Simulation summary

compound, system, method, remark, harmonic vibrational frequency [cm⁻¹]
alpha-cristobalite SiO2 (101) surface carrying 4.9 × 10¹⁴ single silanols/cm², "band of the bend of OH bonded to La (one mode per cell) at the reacting site before the step La-O-H* + HfCl4 → La-O-HfCl3* + HCl (earlier: LaCp3 binds at O-H and loses Cp as CpH, then H2O replaces the grafted group's Cp with OH, releasing CpH (twice)), simulation cell of 1.6 nm²", DFT-PBEsol, "such values missed their lab check in r2SCAN+rVV10; other bonds also changed, which the equation doesn't show; less sure, as it couples to atoms that were held", 343